Simulation summary

| Formula | Space group | Theory | Remark | Energy of mixing from InAlP2 and GaAlP2 in the P3m1 structure [meV/atom] |
|---|---|---|---|---|
| In2GaAl3P6 | P31m | WC | doubtful: it includes the strain energy of another functional's geometry | -4.370 |